DFT results

Within PBE+U, NaBiTi2O6 (space group R3) (remark: doubtful: it includes the strain energy of another functional's geometry) is found to have a relative energy E_rel (reference: P4/mmm structure) of -16.24 meV atom⁻¹.
In2AlAs3 (space group #156) (-3.6% uniaxial strain along [11-20], other dimensions held) was studied in r2SCAN+D4, where its computed smallest valence-to-conduction band gap at the same k-point equals 0.728 eV.
Within DFT (PBEsol), Li4AlTaO6 (space group #38) is found to have a conduction-band effective mass of 1.39 mₑ.
Within DFT-LDA, Janus SnSSe (space group #156) is found to have a G_VRH of 23.32 GPa, a VRH-averaged elastic modulus E of 59.12 GPa, an elastic tensor component C11 of 121.3 GPa, an elastic tensor component C12 of 34.72 GPa and an elastic tensor component C13 of 23.92 GPa.
Within LAK, Sr2CrMoO6 (space group Fm-3m) (remark: doubtful) is found to have an electronic DOS in a window of about ±0.2 eV centered on the Fermi energy of 0.237 states/eV per atom, an electron spin polarization in an energy window around EF of -100 % and a max. atomic spin moment ms of 2.619 Bohr magnetons.
ordered HgSe0.5Te0.5 (space group #160) (on the lattice of Cd2SeTe) was studied in Stillinger-Weber (force field), where its minimum optical phonon frequency ω_min at the Γ point (imaginary modes negative) equals 41.25 cm-1.
When TiS2 (P-3m1) is measured, the band gap is 0.2 eV (approximate, degenerate semiconductor). Within AM05, TiS2 (space group #164) is found to have a computed electronic band gap of 0.00 eV.
Within GLLB-SC, Mg2Cd4Se3Te3 (space group #156) is found to have a harmonic mean of the directional hole effective masses of 0.345 mₑ.